Computed values

BaFeO3 [Pm-3m], -0.75% biaxial strain in the (001) plane by DFT-PBEsol -> calculated band gap E$_{g}$ 0.0 eV
SiSn [Pmma] by vdW-DF-C09 -> calculated band gap E$_{g}$ 0.0 eV
HfK2NbO6 [#225] by HSE12s -> calculated band gap E$_{g}$ 0.0 eV
MgBeZnSe$_{3}$ [#156], sheared by +3.6% between the [1-100] and [0001] axes by DFT-HSE06 -> calculated band gap E$_{g}$ 3.2 eV
PdAu$_{4}$Sn [#12] by DFT-HSE06 -> calculated band gap E$_{g}$ 0.0 eV
MgBe$_{2}$Se$_{3}$ [#9] by RS-DDH -> calculated band gap E$_{g}$ 3.8 eV
YMoN$_{3}$ [#40] by rev-vdW-DF2 -> calculated band gap E$_{g}$ 1.0 eV
Si$_{2}$Sb$_{2}$Te$_{5}$Se [#1] by HSE06+D3(BJ) -> calculated band gap E$_{g}$ 1.0 eV
SrBeAsH [#156] by GLLB-SC -> calculated band gap E$_{g}$ 3.0 eV
GeSi$_{9}$ [#82] by DFT-HSE06 -> calculated band gap E$_{g}$ 1.1 eV
AlNiF$_{6}$ [#148], cell parameters taken from CrNiF$_{6}$ by DFT-PBEsol -> calculated band gap E$_{g}$ 0.0 eV
In3Al2P3As2 [Imm2], +2% biaxial strain in the (001) plane, other dimensions held by r²SCANh -> calculated band gap E$_{g}$ 1.6 eV